DFT results

With DFT-HSE06, we obtain for CuGaAl (F-43m) a min. optical phonon freq. at Γ (imag. as negative) of 184.8 1/cm.

Calculations on HgZn4Se2Te3 (R3m) (-2.4% strain applied along the [11-20] axis) with PET-OMat-S+D3(BJ) (machine-learned potential) yield a min. optical phonon freq. at Γ (imag. as negative) of 13.84 1/cm.